Computed values

a-Si₃N₄ surface bearing 4.3 NH₂ groups and 4.3 NH groups per nm², reaction [C11H19O2]* + Hf(NMe2)4 → NMe2* + [C11H19O2]Hf(NMe2)3 (Hf(NMe2)4 = tetrakis(dimethylamido)hafnium) at a full inhibitor layer of 2,2,6,6-tetramethyl-3,5-heptanedione (enol) (bound by Hthd + NH2* → C11H19O2* + NH3; 1.7 per nm²), less one molecule per cell,, 1.16 nm² cell | optB88-vdW//r2SCAN+rVV10 (remark: not checked against measurements; from a constrained structure, not a true saddle; its edge-sharing tetrahedra may be unusually reactive; one patch of a glass that a learned potential made; other bonds change too; the reference layer relaxed to a lower form; the slab has a lower form) | apparent activation energy relative to the separated reactants 3.68 eV | activation energy from the adsorbed state 5.05 eV